Computed values

We ran r2SCAN meta-GGA on vanadium nitride [Fm-3m, No. 225] (remark: without LO-TO splitting) and found that its maximum zone-center phonon frequency (no LO-TO splitting) is 381 cm^-1.